| Crystal | Space group | System | Method | Remark | Result |
|---|---|---|---|---|---|
| V2O5 | Cmcm | interstitial H | r2SCAN+rVV10 with HSE06 band edges | further charges may be stable | ZPL energy for hole capture by the 0 charge state 2.98 eV; reorganization energy for hole capture by the q = 0 defect 0.58 eV; average phonon energy for hole capture in charge state 0 95 meV; classical activation energy for non-radiative capture of a hole by the defect with charge 0 2.49 eV; luminescence band maximum for radiative capture of a hole by the defect with charge 0 2.40 eV; emission linewidth at 300 K for hole capture by the 0 charge state 0.57 eV |
| triclinic C2H20CuLi2N6O22P6 | P-1, no. 2 | (001)-oriented surface, outermost layer H (out of LiH), subsurface HN (out of HNO), H (out of CH), N, C (out of CH), O (out of HNO), H, Li (out of LiH) and HN | r2SCAN+rVV10 | - | local magnetic moment of the topmost Cu atoms 0.76 Bohr magnetons |
| Sb16Se21S3 | P-1 | Se vacancy, site 2i at 0.39 0.7 0.71, in the growth that favours it most | r2SCAN+rVV10 with HSE06 band edges | further charges may be stable | defect formation energy ΔH_D,q (q = +2, E_F = E_V) -0.58 eV; defect formation energy ΔH_D,q (q = +1, E_F = E_V) 0.52 eV; defect formation energy ΔH_D,q (q = 0, E_F = E_V) 1.02 eV |
| monoclinic ZrO2 | P21/c | Si on Zr's site next to interstitial H | r2SCAN | - | binding energy (energy released on pairing) for (Si_Zr–H_i)[+1] formed from Si_Zr[0] + H_i[+1] 0.66 eV; binding energy (energy released on pairing) for (Si_Zr–H_i)[-1] formed from Si_Zr[0] + H_i[-1] 1.65 eV |
| antiperovskite Ni3InN | - | (111)-oriented surface, outermost layer N, subsurface Ni3In | r2SCAN | - | workfunction 4.91 eV |
| PbAs2O6 | P-31m | W on As's site | r2SCAN with HSE06 band edges | - | no. of unpaired electrons for defect charge +1 0.00; no. of unpaired electrons for defect charge 0 1; no. of unpaired electrons for defect charge -1 0.00 |
| YNiSb0.743Bi0.257 | F-43m, no. 216 | random alloy | HSE06 | - | calculated energy gap 0.41 eV |
| sapphire (aluminum(III) oxide) | - | Si_Al-V_O associate | PBE0 | Si_Al–v_O(-3) can rearrange into a lower defect; Si_Al–v_O can rearrange into a lower defect; some electrons of Si_Al(-3) may be the host's own | binding energy (energy released on pairing) for (Si_Al–V_O)[-3] formed from Si_Al[-3] + V_O[0] 3.04 eV |